Computed values

We ran PBE+U on thallium chromium vanadium oxide (TlCrVO4) (Pmmn) and found that its E_f is -2.11 eV per atom.

We ran rSCAN on ordered In0.25Ga0.5Al0.25Sb (P1) (P1 ordering, 56% unlike pairs) (remark: doubtful: it includes the strain energy of another functional's geometry) and found that its E_f is -0.23 eV per atom.

When mercury zinc selenide (HgZn2Se3) (Immm) is calculated with LDA, the E_f is -0.31 eV per atom.

We ran MACE-MPA-0 (machine-learned potential) on ordered Mg0.375Zn0.625O (Pm) and found that its E_f is -2.02 eV per atom.

We ran GGA-PBE on L11 PtAg (R-3m) and found that its E_f is -0.05 eV per atom.

We ran LDA on Fe4Co3Ni intermetallic (Im-3m) (remark: doubtful: it includes the strain energy of another functional's geometry) and found that its E_f is 0.08 eV per atom.

We ran LDA on ordered InP0.375As0.625 (Amm2) and found that its E_f is -0.21 eV per atom.

When indium lithium sulfide (InLiS) (C2/m) is calculated with MACE-MPA-0 (machine-learned potential), the E_f is -0.53 eV per atom.

When Mo4BCP2 (P-3m1) is calculated with GGA-PBE, the E_f is -0.31 eV per atom.

We ran GGA-PBEsol on cobalt boride (Co4B3) (C2/c) and found that its E_f is -0.37 eV per atom.

When cesium selenide (Cs2Se) (P6_3/mmc) is calculated with PET-OMAD-S (machine-learned potential), the E_f is -1.06 eV per atom.

We ran GGA-PBE on Pt4GeSi3 (R3m) (remark: doubtful: it includes the strain energy of another functional's geometry) and found that its E_f is -0.45 eV per atom.